Crystal, Space group, System, Theory, Remark, Result
GeSb2SeTe3, R3m, "sheet, 1 layer", vdW-DF-cx, doubtful, ionization energy 5.92 eV
MnS3Sc2, Immm, -, DFT-LDA, not the ground state, calculated band gap 0.00 eV
Au3Bi, Pmmn, "(100) surface, 7.0 Å film", DFT (PBE), -, work function 4.53 eV
NaSi2N3, Cmc21, "(110) surface, 14.3 Å film", HSE06@PBE, -, calculated smallest direct gap 4.500 eV